DFT results

1. strontium palladium germanide (SrPdGe2) (R-3m): DFT-r2SCAN average Sr Bader charge 1.38 e, average Pd Bader charge -0.71 e, average Ge Bader charge -0.33 e
2. Co2ZnGa intermetallic (P4/mmm): DFT-r2SCAN average Co Bader charge -0.20 e, average Zn Bader charge 0.18 e, average Ga Bader charge 0.22 e